When mercury(II) hexafluorosilicate (HgSiF6) [R-3] (constrained to the HgGeF6 lattice) is calculated with r2SCAN, the mean NN distance is 1.777 angstrom and the average nearest-neighbor distance at the 6-coordinate Si site is 1.699 angstrom.
When ZrMo2O8 [Pmn21] (+1.6% biaxial strain in the (001) plane, other dimensions held) is calculated with r2SCAN, the mean NN distance is 1.784 angstrom, the shortest center-to-vertex distance in the O coordination polyhedron is 1.689 angstrom and the distance from oxygen to the furthest atom in its first coordination sphere is 2.060 angstrom.
We ran r2SCAN on Al2BP3 [I-4m2] (shear strain of +2.25% between the [001] and [110] directions) and found that its mean NN distance is 2.199 angstrom, its shortest center-to-vertex distance in the Al coordination polyhedron is 2.308 angstrom and its distance from aluminum to the furthest atom in its first coordination sphere is 2.337 angstrom.
When γ-InSe [R3m] (-3% uniaxial strain along [1-100], other dimensions held) is calculated with HSE06+D3, the mean NN distance is 2.618 angstrom, the shortest center-to-vertex distance in the Se coordination polyhedron is 2.617 angstrom and the distance from selenium to the furthest atom in its first coordination sphere is 2.629 angstrom.
When Mg2BN2Cl [C2/c] (on the lattice of Mg2BN2Br) is calculated with HSE06, the mean NN distance is 1.781 angstrom and the average nearest-neighbor distance at the 2-coordinate Cl site is 2.511 angstrom.
We ran r2SCAN on Fr2CuAgTiS4 [C222] (ε = +2% along [010], all other strain components zero) and found that its mean NN distance is 2.630 angstrom, its shortest center-to-vertex distance in the S coordination polyhedron is 2.289 angstrom and its distance from sulfur to the furthest atom in its first coordination sphere is 2.594 angstrom.
When the scandium gold germanide ScAuGe [P63mc] (ε = +1% along [11-20], all other strain components zero) is calculated with PBEsol, the mean NN distance is 2.667 angstrom, the shortest center-to-vertex distance in the Ge coordination polyhedron is 2.585 angstrom and the distance from germanium to the furthest atom in its first coordination sphere is 3.214 angstrom.
We ran r2SCAN on gallium arsenide (GaAs) (ε = +3.6% along [111], all other strain components zero) and found that its mean NN distance is 2.473 angstrom, its shortest center-to-vertex distance in the As coordination polyhedron is 2.473 angstrom and its distance from arsenic to the furthest atom in its first coordination sphere is 2.518 angstrom.
When intermetallic Pt2IrZn [Cmmm] (constrained to the Pt2NiZn lattice) is calculated with r2SCAN, the mean NN distance is 2.629 angstrom and the average nearest-neighbor distance at the 12-coordinate Ir site is 2.680 angstrom.
We ran r2SCAN on SnGe5C2 [R3m] ((0001)-plane biaxial strain: +1.5%, cell clamped out of plane) and found that its mean NN distance is 2.146 angstrom, its shortest center-to-vertex distance in the C coordination polyhedron is 1.520 angstrom and its distance from carbon to the furthest atom in its first coordination sphere is 1.520 angstrom.
We ran r2SCAN on intermetallic Ru3Cu2Ag [P3m1] (constrained to the Ru3Ir2Ag lattice) and found that its mean NN distance is 2.652 angstrom and its average nearest-neighbor distance at the 12-coordinate Cu site is 2.719 angstrom.
We ran r2SCAN on intermetallic YLaInSn [F-43m] (constrained to the CaLaInSn lattice) and found that its mean NN distance is 3.382 angstrom and its average nearest-neighbor distance at the 8-coordinate Y site is 3.382 angstrom.
We ran r2SCAN on the hafnium niobium germanide HfNbGe2 [Imm2] (constrained to the HfMoGe2 lattice) and found that its mean NN distance is 2.598 angstrom and its average nearest-neighbor distance at the 6-coordinate Nb site is 2.602 angstrom.
When intermetallic VCo [Pm-3m] (constrained to the VRu lattice) is calculated with r2SCAN, the mean NN distance is 2.586 angstrom and the average nearest-neighbor distance at the 8-coordinate Co site is 2.586 angstrom.
When rock-salt HfN [Fm-3m] (+5.4% shear strain between [110] and [001]) is calculated with r2SCAN, the mean NN distance is 2.263 angstrom, the shortest center-to-vertex distance in the Hf coordination polyhedron is 2.263 angstrom and the distance from hafnium to the furthest atom in its first coordination sphere is 2.264 angstrom.
We ran HSE06 on Ga5AlP2As4 [R3] (ε = +3.6% along [1-100], all other strain components zero) and found that its mean NN distance is 2.428 angstrom, its shortest center-to-vertex distance in the P coordination polyhedron is 2.400 angstrom and its distance from phosphorus to the furthest atom in its first coordination sphere is 2.437 angstrom.
When strontium orthoplumbate (Sr2PbO4) [P21/m] (constrained to the Sr2GeO4 lattice) is calculated with r2SCAN, the mean NN distance is 2.113 angstrom and the average nearest-neighbor distance at the 4-coordinate Pb site is 2.027 angstrom.
We ran r2SCAN on intermetallic V7Cr [I4/mmm] ((001)-plane biaxial strain: +3%, cell clamped out of plane) and found that its mean NN distance is 2.603 angstrom, its shortest center-to-vertex distance in the Cr coordination polyhedron is 2.596 angstrom and its distance from chromium to the furthest atom in its first coordination sphere is 2.596 angstrom.
When rock-salt ZnO [Fm-3m] (+1.5% uniaxial strain along [001], other dimensions held) is calculated with r2SCAN, the mean NN distance is 2.139 angstrom, the shortest center-to-vertex distance in the O coordination polyhedron is 2.139 angstrom and the distance from oxygen to the furthest atom in its first coordination sphere is 2.171 angstrom.
When GaNbO4 [I-4] (+2% uniaxial strain along [110], other dimensions held) is calculated with PBEsol, the mean NN distance is 1.837 angstrom, the shortest center-to-vertex distance in the O coordination polyhedron is 1.836 angstrom and the distance from oxygen to the furthest atom in its first coordination sphere is 1.840 angstrom.
When MgGa2Se3Te [P1] (ε = +1.5% along [010], all other strain components zero) is calculated with r2SCAN, the mean NN distance is 2.482 angstrom, the shortest center-to-vertex distance in the Se coordination polyhedron is 2.430 angstrom and the distance from selenium to the furthest atom in its first coordination sphere is 2.610 angstrom.
We ran r2SCAN on TaNbSi3As [Cm] (on the lattice of TaNbAsP3) and found that its mean NN distance is 2.512 angstrom and its average Si-site bond length (first coordination sphere) is 2.667 angstrom.
When CsRbK4Te2H2 [I4/mmm] (ε = -4.5% along [110], all other strain components zero) is calculated with r2SCAN, the mean NN distance is 2.908 angstrom, the shortest center-to-vertex distance in the Te coordination polyhedron is 3.779 angstrom and the distance from tellurium to the furthest atom in its first coordination sphere is 3.915 angstrom.
When chalcostibite copper antimony disulfide [Pnma] ((001)-plane biaxial strain: -1.5%, cell clamped out of plane) is calculated with r2SCAN, the mean NN distance is 2.315 angstrom, the shortest center-to-vertex distance in the Cu coordination polyhedron is 2.266 angstrom and the distance from copper to the furthest atom in its first coordination sphere is 2.292 angstrom.